Simulation summary

We ran SOGGA on monoclinic ordered Sn0.75Ge0.25S in #6 (remark: doubtful: it includes the strain energy of another functional's geometry) and found that its E_form is -0.43 eV atom⁻¹.

We ran AM05 on orthorhombic AuSr2 in #64 (remark: doubtful: it relaxed to a cell whose proportions differ from the given one's by over 8%) and found that its E_form is -0.38 eV atom⁻¹.